formula & space group & system & functional & remark & result \\
\hline
CsRbMg2Bi2 & P4mm, #99 & neutral missing rubidium atom (v_Rb), 24-atom supercell, elemental reference states & PBEsol+D3(BJ) & doubtful: it includes the strain energy of another functional's geometry & energy of formation 2.08 eV \\
ordered Na0.5Li0.5O(11-20) surface & P63/mmc, #194 & 4.9 Å thick & r²SCAN & - & valence band maximum below the vacuum level 3.75 eV \\
Ta3Ge2(100) surface & P4/mbm, #127 & 3.4 Å thick & HSE03 & - & density of states N(E) averaged over approximately EF ± 0.2 eV 0.760 states/eV per atom \\
Mg3PdIn & - & (001) thin film, around 9 Å in thickness, indices relative to the ordered structure's axes, outermost In exchanged for Sn & PBEsol & doubtful & density of states N(E) averaged over approximately EF ± 0.2 eV 0.297 states/eV per atom \\
stannite Cu2HgSiTe4 & I-42m, #121 & bismuth on the tellurium site (Bi_Te), 1/16 substitution & PET-OMat-S (machine-learned potential) & - & substitution energy E_sub 0.99 eV \\
Fe2Pd2NiPt5 & P1, #1 & - & PET-OMat-S (machine-learned potential) & - & formation energy per atom -0.15 eV/atom \\
Ni2B & Pnma & (001) surface, 9.3 Å film & r2SCAN+rVV10 & - & E_surf 2.68 J m⁻² \\
Hf2ZrCo3(110) surface & P4/mmm, #123 & 6.6 Å thick & PBEsol & - & E_surf 1.86 J m⁻² \\
InAlBP3(11-20) surface & P3m1, #156 & 5.6 Å thick & rMS-RPBEl & - & calculated energy gap 0.82 eV \\
Ba2TiSe4(100) surface & I4/mmm, #139 & 7.4 Å thick & PBEsol & doubtful: the cell's symmetry or starting geometry may have kept it from a lower structure & conduction band minimum below the vacuum level 4.16 eV \\
La4SnSe3 & I4/mmm & (100) surface, 9.2 Å film & PBEsol & - & WF 3.00 eV \\
VFe4Au & F-43m & - & PBEsol & doubtful & density of states N(E) averaged over approximately EF ± 0.4 eV 0.756 states/eV per atom; spin polarization around the Fermi energy -12.54 %; largest on-site spin moment 1.862 Bohr magnetons \\